Computed values

| compound | space group | system | method | remark | result |
|---|---|---|---|---|---|
| hydroxylated w-ZnO(0001) with a bridging OH coverage of 5.6 nm⁻² | - | In atom (in C10H14InO4; bonded to 4 O, and to 2 O of the surface) of the adsorbed product of the step O-H* + In(acac)3 → O-In(acac)2* + Hacac, surface coverage 0.92 nm⁻² | HSE06 ΔSCF on r2SCAN+rVV10 geometries | its lab check passed, but had no case like this; the slab has an unscreened polarization field; the slab's own field lowers the top's lines by roughly 0.2 eV against the substrate's; its calibration, in a metal, may not carry over; the product may have lower forms | binding energy E_b of the indium 3d5/2 level with respect to the vacuum level of the surface without adsorbates (calibrated to one measured line) 447.86 eV |
| the first transition state in the aqueous cleavage of the In-O bond of In(OH)2(H2O)-OIn(OH)2(H2O) (a cluster model of In2O3) by F⁻ | - | 3 further explicit waters, etchant at 1 mol/L, a path on which the metal first binds the new group; at this point: In-F forms | B3LYP-D4/C-PCM | - | imaginary frequency (absolute value) 81 cm⁻¹; ∠(forming bond, bond to LG) 64 deg |
| gas-phase dissociation NiCl2(NCMe) → NiCl(NCMe) + Cl | - | NCMe: acetonitrile | CCSD(T)//ωB97X-D3(BJ) | not checked against measurements | bond dissociation energy at 0 K 2.88 eV |
| SiC | P63mc | C on Si's site at the C core of the basal 90° Shockley partial, 4H polytype, Burgers vector 1/3⟨1-100⟩, line along ⟨11-20⟩, glide plane (0001), core structure: glide set, with the double-period reconstruction, one defect per 12.3 Å of line | HSE06 on r2SCAN geometries | the same calculation in r2SCAN missed its lab check in Si | dislocation binding energy for a Fermi level 0.49 eV above the valence band maximum, positive if attractive 1.03 eV; dislocation binding energy for a Fermi level 2.91 eV above the valence band maximum, positive if attractive 1.03 eV |
| diffusion of subsurface C toward the Mo(100) surface | - | 1.3 × 10¹⁴ C atoms/cm², migration from the most favorable site 2.15–4.3 Å deep to the most favorable one no deeper than 2.15 Å | rev-vdW-DF2 + harmonic transition-state theory | this method missed its lab check | common logarithm of the first-order rate constant (s⁻¹) at 200 °C -2.1; common logarithm of the first-order rate constant (s⁻¹) at 300 °C 0.6; common logarithm of the first-order rate constant (s⁻¹) at 400 °C 2.5 |
| amorphous ternary oxide containing indium and zinc in a mole ratio of 1 to 3 | - | O atom (bonded to 2 In and 2 Zn; 3.39 Å from the defect) at an O vacancy with one H 3.5 Å away (charge -1; as H on metal; the missing O was bonded to 1 In and 3 Zn; the metals nearest to the vacant site are Zn at 1.5 Å, Zn at 2.0 Å, Zn at 2.1 Å, In at 2.1 Å and In at 3.5 Å) | DFT (r2SCAN) | not checked against measurements; a learned potential made the glass; it may ionize in a larger cell; metals trap two of the electrons, and in HSE06 such forms are almost never as stable as charge +1; without the cell's charged background, about 0.2 eV higher per unit of positive charge; with the core hole its sign may differ | initial-state O 1s binding energy relative to the average for oxygen in the defect-free film -0.14 eV; initial-state chemical shift of the O 1s XPS binding energy from the same atom's defect-free value -0.32 eV |
| IGZO | - | O PKA, layered, ordered Ga/Zn sites, lattice constants b < a < c, 3 In + 1 Zn neighbours, 182 atoms, T = 0 K, PKA direction ≈3° from [-100], 30° from the nearest bond direction, impact parameter 1.1 Å on the In atom 1.9 Å along the path, single run with E_PKA = 17.2 eV | HSE06 on r2SCAN geometries | not checked against measurements; may be off, as a trajectory didn't conserve energy well; may depend on the k-points and the cell's size | excess potential energy ΔE_pot over the pristine lattice at the trajectory's highest-energy snapshot 14.21 eV |
| A-lanthanum oxide | - | substitutional Cr impurity at the La site (Cr_La), charge 0, spin 3/2, about Cs symmetry, nucleus: La with 7 O at 2.37 to 2.77 Å, 3.89 Å from the atom with the most spin, mean of 2 alike | r2SCAN on HSE06 geometries | - | site spin magnetisation (Voronoi-cell integration) 0.006 electrons |
| Pt/RuO2(110) (single adatom, bare surface) | - | - | rev-vdW-DF2 | - | shortest distance to an O atom at the most stable adsorption site 1.94 angstrom; vertical adatom height in the most favourable adsorption site, referenced to the clean surface's outermost atom 1.08 angstrom; Bader charge at the lowest-energy site 0.17 e; absolute value of the Hirshfeld-projected spin moment on the adatom, most stable site 0.02 μ_B |
| reaction Rh(Me-amd)(CO)2* → Rh(Me-amd)(CO)* + CO* on Rh(111) precovered with 6.4 CH3 per nm² | - | 1.57 nm² cell, Me-amd: N,N'-dimethylacetamidinate | optB88-vdW//rev-vdW-DF2 | the same calculation in rev-vdW-DF2 missed its lab check on clean surfaces' barriers; the saddle has no imaginary mode on a rigid slab; any barrier to entering the layer is left out | TS energy vs. gas-phase reactant -2.60 eV |
| monoclinic gallium oxide | - | Mg–N complex (Mg_Ga–N_O), charge state +3, S = 1/2, at the O site coordinated by 3 Ga (mean bond length 1.91 Å) and the Ga site coordinated by 6 O (mean bond length 2.00 Å), approximately C1 symmetry | r2SCAN on HSE06 geometries | - | sum of Ga atomic spin populations 0.03 electrons; sum of Mg atomic spin populations 0.01 electrons; sum of N atomic spin populations 0.62 electrons; sum of O atomic spin populations 0.34 electrons |
| C on Si's site near the interface of SiO2 on 4H-SiC(1-100) | - | 1.3 Å into the 4H-SiC from interface 2, at a site bonded to 3 C + 1 O | HISS | one site in one model; one charge is only metastable; includes a wider rearrangement of the stack; its rebonding leaves an atom further out short of a bond; the same calculation in HSE06 missed its lab check | +2/+1 trap level above the valence band edge of 4H-SiC -0.85 eV |